SrPdZnGa [R3m, rhombohedral], Hf_Sr center, 1-in-8 replacement by GGA-PBEsol -> electronic DOS in a window of about ±0.4 eV centered on the Fermi energy 0.476 states/eV per atom
In4Al3PAs6 [R3m, rhombohedral], Ti_In center (site 1 of 4), 1-in-12 replacement by r²SCAN -> a-axis lattice constant 4.148 Å, lattice parameter c 71.66 Å, average of the 4 shortest interatomic distances from the doping site 2.502 Å, relative change in volume per atom -0.611 %